compound  system  functional  remark  isotropic hyperfine coupling A_iso of the ⁷³Ge nucleus [MHz]  ⁷³Ge dipolar hyperfine constant T (A∥ = a_iso + 2T) [MHz]
Ge-I  interstitial O atom next to a monovacancy, at the measured lattice, charge -1, spin 1/2, about Cs symmetry, nucleus: Ge with 3 Ge at 2.46 to 2.55 Å, 3.19 Å from the atom with the most spin  HSE06  probably depends on the cell's size; sensitive to the k-mesh; the isotropic part lacks core polarization  -249  -6.42